Calculated properties

[r2SCAN meta-GGA] CuHg2AlSe4 (Cm): a = 15.44 Å, b = 4.111 Å, length of lattice vector c = 7.145 Å, calculated density = 6.601 g/cc, ⟨d_NN⟩ = 2.458 Å, angle between the a and c axes of the conventional cell = 116.3 °
[GW (G₀W₀@r2SCAN)] C₂N₂Te₃ (No. 62), external pressure of 0.5 GPa: computed electronic band gap = 2.93 eV
[DFT (PBEsol)] SrCaO2 (R-3m), +2% biaxial strain in the (0001) plane: computed electronic band gap = 3.21 eV
[SCAN] strontium calcium osmium hydride SrCaOsH₆ (No. 216) (remark: doubtful): directionally averaged hole effective mass (harmonic mean) = 7.091 m_e
[r2SCAN+D3(BJ)] Ga₃Se₂S (No. 156), external pressure of 3 GPa: a = 3.645 Å, length of lattice vector c = 22.69 Å, calculated density = 5.079 g/cc, ⟨d_NN⟩ = 2.385 Å, avg. NN distance at the Ga site (4 neighbors) = 2.393 Å
[vdW-DF-cx] intermetallic Ti₂TaCu₆ (No. 191), external pressure of 4.5 GPa: computed electronic band gap = 0.00 eV
[DFT (PBEsol)] MgSn2P2 (R-3m): E_form = -0.26 eV atom⁻¹
[r2SCAN meta-GGA] strontium cadmium titanium nitride SrCdTi₂N₄ (No. 99): directionally averaged hole effective mass (harmonic mean) = 0.506 m_e